| crystal | symmetry | case | theory | remark | result |
|---|---|---|---|---|---|
| GaCoMn2 | F-43m, cubic | - | DFT (r2SCAN) | - | N(E) within ~0.4 eV of E_F 0.420 states/eV per atom; near-E_F spin polarization 5.04 %; highest spin moment of any atom 3.581 Bohr magnetons |
| VN | I41md | Mn substituting for V, 1 in 18 | r2SCAN-L | doubtful: it includes the strain energy of another functional's geometry | ΔE_sub 2.24 eV |
| B3 AlSb | - | Cl_Sb, 1 in every 16 substituted | DFT (LDA) | doubtful: it includes the strain energy of another functional's geometry | ΔE_sub 1.09 eV |
| rock-salt SnSe | Fm-3m | Tl substituting for Sn, 1 in 16 | DFT (r2SCAN) | - | length of lattice vector a 6.022 Å; doped-site bond distance d_avg, averaged over the 6 nearest neighbours 3.107 Å; change in average atomic volume 0.000 % |